Crystal  Case  Theory  Remark  Result
hydroxylated (101) face of α-cristobalite SiO2 with 4.9 OH nm⁻² present as single silanols  band of the Si-O stretch of OH bonded to Si (mixed with the bend of OH bonded to Si; motion of the slab's own bonds; 5 modes per cell) at the reacting site after the step Ta-O-H* + HfCl4 → Ta-O-HfCl3* + HCl (earlier: TaCl5 binds at O-H and loses Cl as HCl, then H2O replaces the grafted group's Cl with OH, releasing HCl (four times)), cell area 1.6 nm²  PBEsol  not checked against measurements; the product may have lower forms; rough, from few k-points  infrared intensity (per cell, summed over both in-plane directions) 660 km/mol
gas-phase reaction [YMe3]2 → 2 YMe3  -  a collision-limit estimate on PBE0-D3(BJ)  not checked against measurements  log10 of an upper bound on the high-pressure rate constant in s⁻¹ (200 °C) -4.4; log10 of an upper bound on the high-pressure rate constant in s⁻¹ (300 °C) -0.2; log10 of an upper bound on the high-pressure rate constant in s⁻¹ (400 °C) 2.8
Cu(111) (clean surface)  B atom (in BI; bonded to I, and to 3 Cu of the surface) of reacted BI3 (split into BI (on Cu) and 2 × I (on Cu)), adsorption density 1.14 nm⁻²  PBEsol ΔSCF on r2SCAN+rVV10 geometries  its lab check passed, but had no case like this; other products may be lower  core-level B 1s binding energy (from the Fermi level, calibrated to one measured line) 189.44 eV
beta-Ga2O3  Na-for-Ga substitution, Ga site with 6 O ligands, mean bond length 2.00 Å, net spin moment 0 μB when the charge is 0 and 1 μB when it is -1  DD-r2SCAN  a lower electronic state was found; one vibration describes it poorly; from an extrapolated curve; such values missed their lab check  Huang Rhys factor (charge -1, from the geometry of charge 0) 120